Computed values

PET-OMat-S (machine-learned potential) gives SnSi5Ge6 (Pmm2) (-1.5% uniaxial strain along [100]) an atomic volume of 22.9 Å^3/atom.